diantimony trisulfide, atomically thin sheet, uniaxially strained by -0.8% along a shortest lattice vector / SCAN / ionization potential: 6.05 eV
ordered AlSe$_{0.5}$S$_{0.5}$, atomically thin sheet, +1% equibiaxial in-plane strain / r2SCAN / ionization potential: 6.15 eV
cobaltous chloride, atomically thin sheet / r2SCAN / ionization potential: 6.97 eV
ZrSSe, sheet, +1% biaxial strain in its plane / PBEsol (remark: doubtful) / ionization potential: 5.90 eV